First-principles data

Q: What does AM05 give for HfZrCSb [P6$_3$mc, no. 186]?
A: The density of states within about 0.2 eV of the Fermi level is 0.470 states/eV per atom.

Q: What does HSE06 give for Zn$_3$Ga$_2$Se$_6$ [R3, no. 146] ([0001] axis strained by +2%, remaining dimensions unchanged)?
A: The theoretical band gap is 2.22 eV.

Task: estimate the MACE-MPA-0 (machine-learned potential) result for CuHgInTe2S [P1].
Answer: bulk modulus 39 GPa

Q: What does PBEsol give for Sn3Si5GeC3 [Cm] (-1.5% biaxial strain in the (001) plane)?
A: The volume is 17.7 Å³ per atom.

Q: What does G0W0+BSE give for Ruddlesden-Popper barium orthostannate?
A: The binding energy of the lowest direct exciton is 0.511 eV, the energy of the lowest bright exciton is 4.808 eV and the refractive index at 589 nm with excitons is 2.016.

Task: estimate the r2SCAN result for Cs$_2$AuAs [Cmcm, no. 63].
Answer: volume 37.0 Å³ per atom

Task: estimate the GAM result for RbAgTe [P63/mmc].
Answer: hole mass (harmonic mean over directions) 0.138 m_e, shear modulus (Hill average) 11.00 GPa, Young's modulus (Hill average) 27.59 GPa, elastic constant C11 47.48 GPa and elastic constant C12 18.37 GPa

Q: What does DD-RSH-CAM give for SrMg$_2$TeO$_6$ [R-3, no. 148] (under 2.5 GPa)?
A: The theoretical smallest direct gap is 7.480 eV.